DFT results

bixbyite In2O3 (Ia-3), Mg on In's site next to interstitial F by HSE06 (remark: Mg_In–F_i(0) can rearrange into a lower defect; Mg_In–F_i can rearrange into a lower defect; F_i can rearrange into a lower defect) → association energy for neutral defects (positive if bound) 0.34 eV
ferroelectric orthorhombic HfO2, vacancy on the O sublattice adjacent to Sr replacing Hf by PBE0 → association energy for Sr_Hf[2-] + V_O[2+] → (Sr_Hf-V_O)[0] (positive if bound) 1.96 eV, association energy for Sr_Hf[2-] + V_O[+] → (Sr_Hf-V_O)[-] (positive if bound) 1.40 eV, association energy for Sr_Hf[2-] + V_O[0] → (Sr_Hf-V_O)[2-] (positive if bound) 0.37 eV, association energy for Sr_Hf[2-] + V_O[2-] → (Sr_Hf-V_O)[4-] (positive if bound) 0.07 eV
α-Al2O3, vacancy on the Al sublattice adjacent to C replacing Al by r²SCAN (remark: the host may rearrange around v_Al(+1); v_Al can rearrange into a lower defect) → association energy for C_Al[+] + V_Al[+] → (C_Al-V_Al)[2+] (positive if bound) 1.47 eV
sinoite (Si2N2O), C replacing N adjacent to Al replacing Si by PBE0 (remark: the host may rearrange around Al_Si–C_N(+2)) → association energy for Al_Si[+] + C_N[+] → (Al_Si-C_N)[2+] (positive if bound) 1.87 eV
wurtzite ZnO (P63mc), Ag on Zn's site next to Si on Zn's site by HSE06 → association energy for Ag_Zn[0] + Si_Zn[2+] → (Ag_Zn-Si_Zn)[2+] (positive if bound) 0.40 eV, association energy for Ag_Zn[-] + Si_Zn[2+] → (Ag_Zn-Si_Zn)[+] (positive if bound) 1.15 eV
hexagonal La2O3, Zr replacing La adjacent to Sr replacing La by HSE06 → association energy for Sr_La[-] + Zr_La[+] → (Sr_La-Zr_La)[0] (positive if bound) 0.22 eV, association energy for Sr_La[-] + Zr_La[-] → (Sr_La-Zr_La)[2-] (positive if bound) -0.04 eV
GaN, Cd replacing Ga adjacent to As replacing N by HSE06 (remark: As_N–Cd_Ga can rearrange into a lower defect) → association energy for Fermi energy at mid-gap (positive if bound) -0.19 eV, association energy for Fermi energy at the conduction band edge (positive if bound) -0.19 eV, association energy for neutral defects (positive if bound) 0.85 eV
CaF2 (Fm-3m), vacancy on the Ca sublattice adjacent to Y replacing Ca by HSE06 (remark: the host may rearrange around Y_Ca–v_Ca(+1); the host may rearrange around v_Ca(+1); a lower state of v_Ca(+1) may be missing) → association energy for Fermi level at the host's own trapped hole's level (positive if bound) -0.35 eV
low quartz (SiO2), native O interstitial adjacent to C replacing Si by PBE0 → association energy for C_Si[0] + O_i[+] → (C_Si-O_i)[+] (positive if bound) 1.78 eV, association energy for C_Si[0] + O_i[0] → (C_Si-O_i)[0] (positive if bound) 1.16 eV
HfZrO4 (Pc), Y replacing Hf adjacent to La replacing Zr, ordered alloy by HSE06 (remark: the host may rearrange around La_Zr–Y_Hf(+2); the host may rearrange around La_Zr(+2); the host may rearrange around Y_Hf(+1)) → association energy for Fermi level at the host's own trapped hole's level (positive if bound) 0.72 eV
m-ZrO2, vacancy on the Zr sublattice adjacent to Cl replacing O by HSE06 (remark: Cl_O–v_Zr(+1) can rearrange into a lower defect; the host may rearrange around Cl_O–v_Zr(+1); Cl_O–v_Zr can rearrange into a lower defect; the host may rearrange around Cl_O(+3); the host may rearrange around v_Zr(0); v_Zr can rearrange into a lower defect) → association energy for Fermi level at the host's own trapped hole's level (positive if bound) 1.24 eV
4H-SiC, O replacing C adjacent to Mg replacing Si by r²SCAN → association energy for Mg_Si[-] + O_C[2+] → (Mg_Si-O_C)[+] (positive if bound) 2.68 eV, association energy for Mg_Si[2-] + O_C[2+] → (Mg_Si-O_C)[0] (positive if bound) 3.51 eV, association energy for Mg_Si[2-] + O_C[+] → (Mg_Si-O_C)[-] (positive if bound) 2.64 eV